Simulation summary

When the reaction Al(CH3)3* → Al(CH3)2* + CH3* on Al/Co-terminated CoAl(110) precovered with 3.3 PF3 per nm² (0.91 nm² cell) is calculated with r2SCAN+rVV10//rev-vdW-DF2 (remark: the same calculation in rev-vdW-DF2 missed its lab check on clean surfaces' barriers; an adsorbed state may be short-lived; the energy of spin polarization is rev-vdW-DF2's; no saddle, as the path falls straight to the products; the slab's lower magnetic state isn't used; DFT didn't follow the whole path), the maximum of the proposed path's energy profile (separately adsorbed products set to zero) is 1.35 eV. We ran harmonic transition-state theory on rev-vdW-DF2 on the reaction CH3OH* → CH2OH* + H* on Hf/N-terminated HfN(100) (remark: this method missed its lab check on barriers) and found that its log10 of the forward rate constant in s⁻¹ at 200 °C is -1.9, its log10 of the forward rate constant in s⁻¹ at 300 °C is 0.5, its log10 of the forward rate constant in s⁻¹ at 400 °C is 2.2, its log10 of the backward rate constant in site⁻¹ s⁻¹ at 300 °C and unit coverages is -2.2 and its reactive sticking coefficient at 300 °C (log10) is -8.2. We ran DFT-HSE06 on germanium replacing molybdenum (GeMo) in α-molybdenum ditelluride and found that its minimum Ge–Te interatomic distance in charge state -2 is 2.67 Å and its Ge off-site displacement, q = -2 is 0.87 Å. When the ligand-loss step Al(dmap)I2* → AlI2* + dmap* on the Al-terminated (10-11) facet of Ni2Al3 (dmap: 1-dimethylamino-2-propoxide) is calculated with r2SCAN+rVV10//rev-vdW-DF2 (remark: the same calculation in rev-vdW-DF2 missed its lab check; the barrier may be far too high, as the path may not begin at the reactant's lowest pose; DFT didn't follow the whole path; further bonds break past the saddle), the activation energy from the adsorbed reactant is 0.90 eV and the TS energy vs. gas-phase reactant is -1.20 eV. When Si–N bond cleavage in SiF3-N(SiH3)2 (silicon nitride cluster model) via acid hydrolysis with aqueous H3O⁺ (6 additional explicit water molecules, 1 M etchant, associative mechanism) is calculated with r2SCAN-D4/SMD//B3LYP-D4 (remark: this method missed its lab check; probably too high, as the hydronium must stay beside the bond), the ΔG(separated reactants → reactant complex) at 25 °C is 30.1 kJ/mol, the Gibbs free energy of the first transition state (Si-O bond formation) relative to the separated reactants at 25 °C is 37.5 kJ/mol, the free energy of intermediate 1 (adduct) at 25 °C with respect to the separated reactants is 15.9 kJ/mol, the ΔG of the second intermediate vs. separated reactants (adduct, 25 °C) is 18.0 kJ/mol, the free energy of the H-transfer transition state TS3 relative to the isolated reactants at 25 °C is 24.6 kJ/mol and the Int3 adduct free energy vs. free reactants (25 °C) is 10.8 kJ/mol. We ran r2SCAN ΔSCF on r2SCAN+rVV10 geometries on a Cl atom (in Cl5Si2; bonded to Si; Cl-Si 2.07 Å; one of 4 alike) of reacted Si2Cl6 (split into Cl5Si2 (on Ge) and Cl (on Ge)) on bare Ge(100), with buckled dimers (p(2×2)) (coverage 0.78 per nm²) (remark: its lab check passed, but had no case like this; other products may be lower) and found that its E_B(Cl 2p3/2) (adsorbate-free surface E_vac = 0, calibrated to one experimental line) is 204.51 eV. We ran RPBE ΔSCF on r2SCAN+rVV10 geometries on a C atom (bonded to 3 H and C) of intact adsorbed Pt(MeCp)Me3 on clean Mo(110) (adsorption density 0.89 nm⁻²) (remark: its lab check passed, but had no case like this; partly dissociated, with a bond stretched by over 18%) and found that its C 1s BE (vs. E_F, one-point calibration to experiment) is 285.00 eV. We ran ωB97M-V//r2SCAN+rVV10 on the reaction Sb2(g) → Sb2* (adsorption of a growth species) on clean GaSb(110) (1.58 nm² cell) (remark: not checked against measurements; its electronic state is in doubt) and found that its energy of adsorption (negative when energetically favourable) is -1.76 eV. We ran LAK with a full core hole on r2SCAN geometries on an O atom (neighbours Ga at 1.85 Å (which has 4 O), In at 2.03 Å (4 O), In at 2.18 Å (5 O); 2.21 Å from the defect) at an O vacancy (charge +2; the missing O was bonded to 3 In and 1 Ga; nearest metals In at 2.2 Å, In at 2.3 Å, In at 2.5 Å, Ga at 2.6 Å and Ga at 3.1 Å) in amorphous In-Ga-Zn oxide (In:Ga:Zn = 2:1:3) (1 eV broadening, energy scale calibrated to ZnO's measured peak) (remark: such values missed their lab check; a learned potential made the glass) and found that its O K-edge absorption onset at a cross section of 0.25 Mb is 531.26 eV, its centroid energy of the O K-edge absorption spectrum between 528 and 548 eV is 538.55 eV, its E_peak (O K-edge XAS, peak 1 of 4) is 533.3 eV, its O K-edge NEXAFS peak energy (2nd peak out of 4) is 535.0 eV, its O K-edge XANES peak position (peak 3 of 4) is 537.4 eV and its O K-edge NEXAFS peak position (4th of 4) is 543.6 eV. We ran ωB97M-V/SMD//B3LYP-D4 on the breaking of the Y-O bond in a cluster model of Y2O3, YCl2(H2O)-OY(OH)2(H2O), on reaction with OH⁻ in the aqueous phase (3 additional explicit water molecules, 1 M etchant, hydrolysis) (remark: this method missed its lab check; includes the metal's uptake of water; the metal may hold too few waters; forms with a further bridge, which can be much lower, were left out) and found that its ΔG(separated reactants → reactant complex) at 25 °C is -117.5 kJ/mol, its Gibbs free energy of activation for Y–O bond cleavage at 25 °C relative to the separated reactants is -69.4 kJ/mol and its product-complex free energy at 25 °C, referenced to the free reactants is -92.5 kJ/mol. When SiH3Cl(a) → SiH2Cl(a) + H(a) on Si-terminated NbSi2(10-12) predosed to a coverage of 9.1 Cl atoms/nm² (1.53 nm² of surface per periodic cell) is calculated with harmonic transition-state theory on rev-vdW-DF2 (remark: this method missed its lab check on clean surfaces' barriers; the surface itself rearranges; the layer rearranges into a lower form than its reference; an adsorbed state may be short-lived; the layer has a lower arrangement that the search missed; counts from the reactant's rearranged layer; the top may be too high, as its layer is in a higher form than the reactant's; the search may have missed a lower arrangement of the layer; may include a further rebuilding of the surface; the barrier may be far too high, as the top wasn't joined to the reactant; no saddle, as the path falls straight to the products), the log10 of the forward rate constant in s⁻¹ at 200 °C is 4.0, the log10 of the forward rate constant in s⁻¹ at 300 °C is 5.0 and the log10 of the forward rate constant in s⁻¹ at 400 °C is 5.7. We ran DFT-r2SCAN on a Si vacancy near the interface of nitrided SiO2 on Si0.75Ge0.25(110) strained to Si (2.7 Å from interface 1 on the Si0.75Ge0.25 side, at a site with 2 Ge and 2 Si nearest neighbours) (remark: one site in one model; a nearby site is lower; a lower state of another sort isn't counted; the defect moves or rebonds away from this site; includes a wider rearrangement of the stack; its rebonding leaves an atom further out short of a bond; the same calculation in HSE06 missed its lab check) and found that its ε(0/-1) − E_VBM, Si0.75Ge0.25 is 0.38 eV. When silicon substituting for aluminum near the interface of amorphous Al2O3 on amorphous SiO2 (at a depth of 4.9 Å in amorphous Al2O3 from interface 2, 5-fold coordinated by O) is calculated with DFT-r2SCAN (remark: one site in one model; shallow levels aren't counted; includes a wider rearrangement of the stack), the stable charge state q at E_F = E_V (amorphous Al2O3) is 1 e and the q(E_F = E_CBM), a-Al2O3 is -1 e. When gaseous SiMeCl3 (name: trichloro(methyl)silane) is calculated with binary-encounter-Bethe (BEB) theory on Hartree-Fock orbitals with an ωB97M-V threshold (remark: this method missed its lab check), the maximum total ionisation cross section by electron impact is 14.4 Å². When the breaking of the W-O bond in a cluster model of WO3, WO2(OH)-OWO2OH, on reaction with Cl⁻ in the aqueous phase (extra explicit waters: 3, etchant: 1 M, path: new group binds to the metal first) is calculated with LC-ωPBE-D3(BJ)/SMD//B3LYP-D4 (remark: this method missed its lab check; rough, as its top isn't a saddle; the metal has fewer neighbors than in many solids, so may react far more easily than its film; the metal may hold too few waters; ωB97M-V's barriers on metals are below measured ones; forms with a further bridge, which can be much lower, were left out), the ΔG‡(25 °C, largest rise from reactants or any earlier minimum) is 43.5 kJ/mol and the lg(k/s⁻¹) per bond from Eyring theory at 25 °C and c(etchant) = 1 mol/L is 5.2. When a surface O atom (bonded to 3 Al, and to Ga of the adsorbate; 0.1 Å below the adsorbate-free surface's top heavy atom; one of 3 alike) beside intact adsorbed GaCl3 on bare α-Al2O3(0001) (coverage 0.73 per nm²) is calculated with r2SCAN+rVV10, the shortest O–Al bond length is 1.80 Å, the maximum O–Al bond length is 2.03 Å and the O–Ga bond length to the adsorbate is 1.98 Å. We ran DFT-r2SCAN on the sulfur-aluminum pair (SO–AlHf) in monoclinic hafnium oxide (O site (4 × Hf, 2.14–2.25 Å), q = -1) (remark: such values missed their lab check) and found that its initial-state ΔBE(O 1s) vs. defect-free crystal (single atom at r = 3.3 Å from defect center) is -0.16 eV, its initial-state ΔBE(O 1s) vs. defect-free crystal (single atom at r = 3.7 Å from defect center) is -0.27 eV, its initial-state ΔBE(O 1s) vs. defect-free crystal (single atom at r = 3.8 Å from defect center) is -0.27 eV, its initial-state ΔBE(O 1s) vs. defect-free crystal (single atom at r = 4.0 Å from defect center) is -0.15 eV and its initial-state ΔBE(O 1s) vs. defect-free crystal (single atom at r = 5.2 Å from defect center) is -0.33 eV. When gaseous Rh(EtCp)2 (name: bis(ethylcyclopentadienyl)rhodium) is calculated with G0W0@ωB97X-D3(BJ)//ωB97X-D3(BJ) (remark: not checked against measurements), the binding energy of occupied level 25, counted from the highest, with levels of like energy grouped is 20.2 eV, the binding energy of occupied level 26, counted from the highest, with levels of like energy grouped is 22.1 eV, the binding energy of occupied level 27, counted from the highest, with levels of like energy grouped is 24.5 eV and the binding energy of occupied level 28, counted from the highest, with levels of like energy grouped is 26.7 eV. We ran r2SCAN+rVV10 with HSE06 band edges on silver replacing arsenic (AgAs) in α-arsenic telluride (4i Wyckoff site, 6 Te neighbours, mean distance 2.87 Å, most favourable growth conditions, Δμ_Ag = -0.12 eV and Δμ_As = -0.02 eV relative to the elemental phases) (remark: not checked against measurements) and found that its E_f(q = -1, E_F = E_VBM) is 1.07 eV and its E_f(q = -2, E_F = E_VBM) is 1.49 eV. We ran r2SCAN on r2SCAN+rVV10 geometries on a surface Zr atom (bonded to 6 O, and to F of the adsorbate; 1.2 Å below the adsorbate-free surface's top heavy atom) beside intact adsorbed SF6 on bare monoclinic-phase ZrO2 (-111) substrate (adsorption density 0.75 nm⁻²) and found that its ground-state QTAIM charge of Zr is 2.64 e and its net Bader charge of the core-ionized zirconium atom, core-hole charge included is 2.68 e. We ran PBEsol ΔSCF on r2SCAN+rVV10 geometries on a surface As atom (bonded to 3 Ga, and to F of the adsorbate; 0.4 Å below the adsorbate-free surface's top heavy atom) beside reacted XeF2 (split into Xe (with no bond to the surface), F (on Ga) and F (on As)) on bare GaAs(110) (coverage 0.74 per nm²) (remark: its lab check passed, but had no case like this; other products may be lower) and found that its As 3d5/2 binding energy shift relative to the substrate peak is 1.18 eV. When an O atom (bonded to 1 In and 2 Zn; 2.74 Å from the defect) at an O vacancy holding one H (charge -1; as H on metal; the missing O was bonded to 4 In; nearest metals In at 1.5 Å, In at 2.1 Å, In at 2.2 Å, In at 2.5 Å and Zn at 3.7 Å) in a-In–Ga–Zn–O with cation ratio In:Ga:Zn = 5:1:6 is calculated with HSE06 on r2SCAN geometries (remark: such values missed their lab check; a learned potential made the glass; it may ionize in a larger cell; metals trap two of the electrons, and in HSE06 such forms are almost never as stable as charge +1), the nuclear quadrupole coupling constant C_Q of ¹⁷O is -6.42 MHz. We ran transition-state theory on RPBE with PBEsol's prefactor on a single Ta adatom at a close-packed step of Nb(110) (remark: the same calculation in r2SCAN+rVV10 missed its lab check on barriers; the slab's magnetism may be an artefact; the prefactor is assumed, and may be tenfold off) and found that its single-path rate of adatom descent at the step via atomic exchange at 25 °C is 3.1e+07 s⁻¹, its single-path rate of adatom descent at the step via atomic exchange at 100 °C is 2.6e+08 s⁻¹, its single-path rate of adatom descent at the step via atomic exchange at 250 °C is 2.9e+09 s⁻¹ and its single-path rate of adatom descent at the step via atomic exchange at 400 °C is 1.1e+10 s⁻¹. We ran DFT-r2SCAN on Al on La's site next to Zr on La's site in hexagonal La2O3 in P-3m1 (charge -1) (remark: such values missed their lab check) and found that its initial-state ΔBE(O 1s) vs. defect-free crystal (single atom at r = 1.3 Å from defect center) is 0.21 eV, its initial-state ΔBE(O 1s) vs. defect-free crystal (single atom at r = 1.4 Å from defect center) is 0.17 eV, its initial-state O 1s core-level shift (CLS) in binding energy vs. pristine bulk, mean over 2 atoms 2.7 Å from the defect centre is 0.22 eV, its initial-state O 1s core-level shift (CLS) in binding energy vs. pristine bulk, mean over 2 atoms 2.9 Å from the defect centre is 0.07 eV, its initial-state O 1s core-level binding energy shift relative to the pristine crystal, averaged over 2 atoms at 3.7 Å from the defect center (lower value of 2 inequivalent site types at that distance) is -0.28 eV and its initial-state O 1s core-level binding energy shift relative to the pristine crystal for an atom 3.7 Å from the defect center (higher value of 2 inequivalent site types at that distance) is 0.44 eV.